Calculated properties

r²SCAN predicts that the (101) surface of Ru2ZnAl3 [P4/mmm] (11.7 Å film) has a work function of 3.89 eV.